First-principles data

GeSnO4 (P21/c), (001) surface, 10.3 Å film; PBE+D3; calculated smallest direct gap: 1.069 eV
bridgmanite (MgSiO3) (Pnma); HSE06@PBE; calculated smallest direct gap: 8.180 eV; vs experimental value: MgSiO3 (enstatite, Pbca): band gap 8.8 eV (300 K, normal-incidence specular reflectance)